DFT results

Task: estimate the r2SCAN result for NiPt9Sc2 [P4/mmm, #123].
Answer: EFG tensor eigenvalue V_zz for Sc -0.19 ×10²¹ V/m², η_Q(Sc) 0.04, size of the Sc NMR quadrupolar coupling C_Q 1.03 MHz, highest nuclear quadrupole resonance frequency of scandium 0.221 MHz, EFG tensor eigenvalue V_zz for Ni 2.37 ×10²¹ V/m² and η_Q(Ni) 0.19

Task: estimate the HSE06 result for Pd2AsTe [P21/c].
Answer: calculated band gap with SOC 0.00 eV